Calculated properties

At the DFT-PBE level, a neutral Ba vacancy (V_Ba) in cubic barium stannate (space group Pm3̄m, No. 221) (40 atoms per supercell) shows a mean outward displacement of first-shell atoms from the defect site of 0.120 Å and a displacement d_max of the most displaced host atom of 0.120 Å.

According to DFT-PBEsol, a neutral As vacancy (site 3 of 3) in Ga5AlP3As3 (space group Pmm2) (24-atom cell) has a mean outward displacement of first-shell atoms from the defect site of -0.175 Å and a displacement d_max of the most displaced host atom of 1.055 Å.

At the DFT (r2SCAN) level, a neutral Mg vacancy (V_Mg) (site 2 of 2) in Mg₂GeSiN₄ (space group I4̄, No. 82) (40 atoms per supercell) shows a mean outward displacement of first-shell atoms from the defect site of 0.135 Å and a displacement d_max of the most displaced host atom of 0.136 Å.

At the DFT-PBEsol level, a neutral Nb vacancy in Nb2MoN3 (space group P-6m2) (24-atom cell) shows a mean outward displacement of first-shell atoms from the defect site of 0.070 Å and a displacement d_max of the most displaced host atom of 0.091 Å.